Calculated properties

## an isolated pair of neutral Se and Pd atoms, lowest electronic state found
scalar-relativistic r2SCAN results
highest occupied molecular orbital energy at a separation of 1.4 Å: -5.49 eV
highest occupied molecular orbital energy at a separation of 1.5 Å: -5.57 eV
highest occupied molecular orbital energy at a separation of 1.6 Å: -5.60 eV
highest occupied molecular orbital energy at a separation of 1.8 Å: -5.58 eV
highest occupied molecular orbital energy at a separation of 2 Å: -5.53 eV

## beta-silicon carbide, point defect Mo_C
r2SCAN with HSE06 band edges results
zero-phonon energy for hole capture at a centre of charge +1: 1.34 eV
Franck–Condon relaxation energy on hole trapping by the +1 charge state: 0.33 eV
mean phonon energy E_ph for capture of a hole by the +1 charge state: 69 meV
lower bound on the HR factor for hole capture at charge +1: 4.7
classical barrier for nonradiative hole capture in charge state +1: 0.77 eV
photoluminescence linewidth at 300 K for recombination of a valence-band hole with the defect in charge state +1: 0.38 eV

## amorphous InGaZnO_x (In/Ga/Zn molar ratio 3/1/2), O atom (neighbours Zn at 1.97 Å (which has 4 O), Zn at 1.99 Å (5 O), Zn at 2.00 Å (4 O), Ga at 2.04 Å (5 O)), quenched, defect-free, sample ID 2
r2SCAN ΔSCF results
remark: not checked against measurements; a learned potential made the glass
O 1s core-level binding energy shift relative to the O average in the defect-free film: -0.60 eV

## reaction in water with H2O2 and Nb(O)(OH)2(NHNb(O)(OH)2) as reactants and Nb(O)(OH)2(NH2) and Nb(O)(OH)2(OOH) as products, un-ionized molecules at 1 M in pure water, without explicit solvation
ωB97M-V/C-PCM//B3LYP-D4 results
remark: checked against only a few measurements
reaction free energy at 25 °C: -39.7 kJ mol⁻¹

## aqueous hydrolysis of the silicon–nitrogen bond by H2O in silicon nitride modeled as the Si(OH)2F-NHSiH3 cluster, 3 additional explicit water molecules, pure water, associative mechanism
B3LYP-D4/C-PCM results
remark: this method missed its lab check; ωB97M-V's Si-N barriers are far below those from measured etch rates
ΔG at 25 °C from the lower to the upper of the two points defining the ωB97M-V barrier: 59.5 kJ mol⁻¹

## monoclinic zirconia (space group P2_1/c), Va_O-Mg_Zr pair, charge state 0, at the O site coordinated by 3 Zr at 2.05–2.16 Å
r2SCAN results
Bader charge of one O atom 3.2 Å from the defect center (higher value of the 2 types at that distance): -1.31 e
Bader partial charge q on one zirconium atom lying 3.2 Å from the defect center: 2.66 e
Bader partial charge q on one zirconium atom lying 3.3 Å from the defect center: 2.60 e
Bader partial charge q on one oxygen atom lying 3.4 Å from the defect center: -1.36 e
mean QTAIM charge q(O) of 2 atoms 3.5 Å from the centre of the defect: -1.35 e
Bader partial charge q on one oxygen atom lying 3.6 Å from the defect center: -1.31 e

## Mo(110)-(2×1)-O (θ = 1/2, 3-fold hollow sites), surface Mo atom (bonded to O and 10 Mo, and to S of the adsorbate; 1.1 Å below the adsorbate-free surface's top heavy atom) beside intact adsorbed MeSH, adsorbed at a surface density of 0.89 × 10¹⁴ per cm²
r2SCAN+rVV10 results
remark: at best metastable, as a reacted form is lower
length of the Mo–O bond: 2.11 angstrom
shortest Mo-Mo bond distance: 2.60 angstrom
max. Mo-Mo bond distance: 3.24 angstrom
Mo(surface)-S(adsorbate) bond distance: 2.58 angstrom

## D022-TiGa3
LAK results
remark: not checked against measurements
ballistic conductance per unit area across the (001) plane: 0.494 ×10¹⁵ S/m²
ballistic conductance per unit area across the (100) plane: 0.546 ×10¹⁵ S/m²
ballistic conductance per unit area across the (110) plane: 0.498 ×10¹⁵ S/m²
ballistic conductance per unit area across the (101) plane: 0.546 ×10¹⁵ S/m²
ballistic conductance per unit area across the (111) plane: 0.503 ×10¹⁵ S/m²
mean ballistic G/A, averaged over all planes: 0.522 ×10¹⁵ S/m²

## amorphous SiO2 with 4.1 OH/nm², reaction O-[C5H13O2Si]* + Hf(OtBu)4 → O-Hf(OtBu)3* + [C5H13O2Si]OtBu (Hf(OtBu)4 = tetrakis(tert-butoxo)hafnium) at a full inhibitor layer of trimethoxy(propyl)silane (bound by Si(nPr)(OMe)3 + H* → SiC5H13O2* + CH4O; 2.8 per nm²), less one molecule per cell,, supercell area 1.45 nm², p_gas = 10 Pa
transition-state theory on HSE06-D3(BJ)//r2SCAN+rVV10 results
remark: not checked against measurements; an unconfirmed saddle; crowded by its periodic images; one patch of a glass that a learned potential made; the separated products may be too high; the slab has a lower form; with estimated vibrations
common logarithm of the net per-site reaction rate in s⁻¹ at 150 °C, competition from other reactions ignored: -30.0
common logarithm of the net per-site reaction rate in s⁻¹ at 250 °C, competition from other reactions ignored: -26.0
common logarithm of the net per-site reaction rate in s⁻¹ at 350 °C, competition from other reactions ignored: -23.3

## antipolar Pbca phase of HfO2 with Ba substituted on 9.38% of the cation sites and 4.69% of the O sites vacant for charge compensation, relaxed lattice parameters and positions (zero stress), one Hf29Ba3O61 SQS, no configurational averaging
LDA results
remark: not checked against measurements
min(a_pc, b_pc, c_pc): 4.988 angstrom
intermediate pseudocubic lattice parameter: 5.093 angstrom
long-axis lattice parameter of the pseudocubic cell: 5.224 angstrom

## free-standing (101)-cut membrane of rutile-structured GeO2 (P42/mnm) comprising 6 cationic layers, double-sided adsorption, 2 H2O per side per (2×1) cell of 46 Å²
r2SCAN+rVV10 results
remark: not checked against measurements
mean surface M–(μ_2-OH) distance: 1.92 angstrom
mean Bader charge of surface μ_2-OH: -0.61 e

## Sr-site co-substituted SrTiO3 perovskite (1 La + 1 Na, 8-f.u. cell), 0 K clamped monodomain response, lowest-energy atomic arrangement found, zero-stress geometry in C2, axes a_pc ≤ b_pc ≤ c_pc
PBEsol results
remark: the same calculation in r2SCAN+rVV10 missed its lab check; a very soft mode makes the permittivity uncertain along one axis; functionals disagree over twofold along one direction; functionals disagree on whether it's polar; the cell is polar, so this may be a frozen ferroelectric's response; omits the quantum motion that keeps real SrTiO3 non-polar
⟨ε_s⟩: 570
total (electronic + ionic) dielectric constant along a: 341
b-axis static dielectric constant: 341
static dielectric constant along c: 1020

## clean InAs(110), reaction SiMe3(NMe2) → SiMe3* + NMe2* (dissociative adsorption), cell cross-section 1.57 nm² parallel to the surface
r2SCAN+rVV10 results
formed Si-As bond length in the final state (FS): 2.37 angstrom
formed N-In bond length in the final state (FS): 2.08 angstrom

## uncovered (111) face of copper, F atom (in F3Ge; bonded to Ge) of reacted GeF4 (split into F3Ge (on Cu) and F (on Cu)), adsorbed at a surface density of 1.14 × 10¹⁴ per cm²
RPBE ΔSCF on r2SCAN+rVV10 geometries results
remark: its lab check passed, but had no case like this; other products may be lower
binding energy of the F 1s photoemission line (zero at the Fermi level, calibrated using one measured line): 684.27 eV

## perovskite-phase BaTiO3, (110) film clamped to the lattice of SrRuO3, space group Amm2
PBEsol results
remark: not checked against measurements
strain energy with respect to the stress-free structure: 57.9 meV per formula unit
mean of the two in-plane principal stresses (tension taken as positive): -7.4 GPa
biaxial strain ε (ε > 0 for tension): -2.26 %

## layer of C adatoms on the (100) surface of TiN with mixed N-Ti termination, 1.07 nm² of surface per periodic cell
r2SCAN+rVV10//rev-vdW-DF2 results
remark: not checked against measurements; the surface itself rearranges
integral formation energy per adsorbate at 5.6 nm⁻², CH4(g)/H2(g) references: 3.47 eV
integral formation energy per adsorbate at 9.3 nm⁻², CH4(g)/H2(g) references: 3.63 eV
integral formation energy per adsorbate at 11.2 nm⁻², CH4(g)/H2(g) references: 3.72 eV

## diamond cubic silicon, Cl_i-As_Si pair, Cs geometry, charge q = 0
RPBE at r2SCAN's lattice results
Cl-Si bond distance at the defect in the 64-site cell with one k-point: 2.089 angstrom

## interstitial Cl in amorphous In-Ga-Zn oxide (In:Ga:Zn = 1:3:2), at a site where it rests at charge -1 as a chloride ion, with Cl bonded to Zn at 2.35 Å, In at 2.54 Å, In at 2.67 Å, Fermi level at the conduction band minimum, against ½Cl2
HSE06 (relaxed in HSE06) results
remark: a learned potential made the glass; not checked against measurements; one site in one model
ΔE_f (charge -1): -0.57 eV

## clean (0001) facet of Co, reaction Ru(tmm)(CO)3 → Ru(tmm)(CO)2* + CO* (Ru(tmm)(CO)3 = tricarbonyl(trimethylenemethane)ruthenium) at a full inhibitor layer of (dimethylamino)trimethylsilane (bound by SiMe3(NMe2) → SiC5H14N* + ½ H2; 2.0 per nm²), less one molecule per cell,, supercell area 1.47 nm², p_gas = 10 Pa
transition-state theory on optB88-vdW//r2SCAN+rVV10 results
remark: not checked against measurements; from a constrained structure, not a true saddle; the product can fall back, so it assumes a further step that takes 1 s; with estimated vibrations
common logarithm of the net per-site reaction rate in s⁻¹ at 150 °C, competition from other reactions ignored: 2.1
common logarithm of the net per-site reaction rate in s⁻¹ at 250 °C, competition from other reactions ignored: 1.4
common logarithm of the net per-site reaction rate in s⁻¹ at 350 °C, competition from other reactions ignored: 1.0

## dissociation step *CH3OH → *CH3 + *OH on the (10-15) facet of Ru
RPBE//rev-vdW-DF2 results
remark: a lower path, on which other bonds change too, may exist
E_a from the adsorbed reactant: 1.31 eV
transition-state level on the energy profile, with the gas-phase reactant as zero: 0.90 eV

## ZnF2(110) surface with one added formula unit of ZnF2, reaction ZnCl2* → ZnCl2(g) at the added Zn atom (originally bonded to 5 F), simulation cell with a 1.65 nm² cross-section parallel to the surface
HSE06-D3(BJ)//r2SCAN+rVV10 results
remark: not checked against measurements
energy to desorb the etch product: 1.68 eV

## antipolar Pbca phase of Hf0.5Zr0.5O2 with Mg substituted on 9.38% of the cation sites and 4.69% of the O sites vacant for charge compensation, relaxed lattice parameters and positions (zero stress), one Zr15Hf14Mg3O61 SQS, no configurational averaging
r2SCAN+rVV10 results
CN_eff(Mg): 5.3
mean bond length of magnesium atoms: 2.102 angstrom
CN_eff(Hf): 6.6
mean bond length of hafnium atoms: 2.120 angstrom
CN_eff(Zr): 6.6
mean bond length of zirconium atoms: 2.143 angstrom

## loss of one F atom from adsorbed RhF3 to the Rh(111) surface, leaving RhF2* and F*
rev-vdW-DF2 results
remark: this method missed its lab check; the saddle is mainly another motion than the bond's breaking
E_a from the adsorbed reactant: 0.50 eV

## H-covered Si(001)-2×1, reaction GeH2(g) + H* → GeH3* (insertion in a surface bond) at a surface Ge atom next to Si, 2.36 nm² cell
r2SCAN+rVV10 results
Ge-Ge bond length of the newly formed bond in the product: 2.42 angstrom
formed Ge-H bond length in the final state (FS): 1.53 angstrom

## gas-phase reaction CuCl(CNMe) → CuCl + CNMe, CNMe: methyl isocyanide
ωB97M-V//PBE0-D3(BJ) results
remark: this method missed its lab check; unsure, as CCSD(T) disagrees
BDE_298: 201.6 kJ mol⁻¹
Gibbs energy change on reaction at 298 K and 1 bar: 157 kJ mol⁻¹
Gibbs energy change on reaction at 500 K and 1 bar: 126 kJ mol⁻¹
Gibbs energy change on reaction at 700 K and 1 bar: 95 kJ mol⁻¹

## amorphous In-Zn-O with In:Zn = 1:3, O atom (bonded to 4 Zn; 3.92 Å from the defect) at interstitial H (charge -1; as a hydroxyl; nearest metals Zn at 2.2 Å, Zn at 2.3 Å, Zn at 2.4 Å, Zn at 2.6 Å and In at 2.8 Å)
r2SCAN results
remark: not checked against measurements; a learned potential made the glass; it may ionize in a larger cell; metals trap two of the electrons, and in HSE06 such forms are almost never as stable as charge +1; without the cell's charged background, about 0.2 eV higher per unit of positive charge; with the core hole its sign may differ
ΔE_B(O 1s, initial state) with respect to the pristine-film O average: -0.13 eV
initial-state oxygen 1s core-electron binding energy minus that of the same atom without the defect: -0.10 eV

## single C-for-Rh substitution 2.3 Å under the mixed Al–Rh termination of RhAl(110), relaxed C position: off-site
BEEF-vdW on rescaled rev-vdW-DF2 geometries results
remark: the same calculation in rev-vdW-DF2 missed its lab check on pure metals; metastable, as the impurity lies over 1 eV lower away from the site
C-on-Rh formation energy E_form (chemical potentials: gas-phase CH4 − 2 H2 for C, elemental solid for Rh): 6.30 eV
segregation energy ΔE_seg referenced to a like site 4.3 Å beneath the surface (negative values favour this site): -0.37 eV

## clean CaO(100), reaction Ca* + 2 H(Me2amd)(g) → Ca vacancy holding 2 H + Ca(Me2amd)2(g) (Me2amd = N,N'-dimethylacetamidinate) at a top Ca atom (originally bonded to 5 O), simulation cell with a 1.37 nm² cross-section parallel to the surface
RPBE//r2SCAN+rVV10 results
remark: r2SCAN+rVV10 missed its lab check on which materials etch
net reaction energy per atom removed: 0.97 eV

## 1H-WSe2 monolayer, free-standing, with one top-side Se point vacancy and one Mn atom, landing site when arriving from above, periodic 80-atom sheet
r2SCAN+rVV10 results
E_HOMO vs. vacuum level on the side with the atom: -5.08 eV
absolute LUMO level on the vacuum scale, atom side: -3.80 eV

## dissociation of adsorbed CH2NH into CHNH* and H* on Al-terminated θ-CuAl2(001)
RPBE//rev-vdW-DF2 results
E_a from the adsorbed reactant: 1.39 eV
transition-state level on the energy profile, with the gas-phase reactant as zero: -0.51 eV

## amorphous Ga-Zn-O with Ga:Zn = 1:1, O atom (bonded to 2 Ga and 1 Zn; 2.01 Å from the defect) at an O vacancy (charge +2; the missing O was bonded to 1 Ga and 3 Zn; nearest metals Ga at 2.1 Å, Zn at 2.2 Å, Zn at 2.2 Å, Zn at 2.2 Å and Ga at 3.0 Å)
HSE06 on r2SCAN geometries results
remark: such values missed their lab check; a learned potential made the glass; includes a lasting rearrangement of the glass
C_Q(¹⁷O): 5.42 MHz

## aqueous conversion of [Pb(C6H4N3)(H2O)5]⁺ (roughly pentagonal pyramidal, singlet, ligand bound by 1 ring N) to [Pb(C6H4N3)(H2O)4]⁺ (square pyramidal, singlet, ligand bound by 1 ring N), balanced by liquid water; ligand, in any protonation state: benzotriazole
r2SCAN-D4/SMD//B3LYP-D4 with no outer waters results
remark: not checked against measurements
standard ΔG at 25 °C: -8.1 kJ mol⁻¹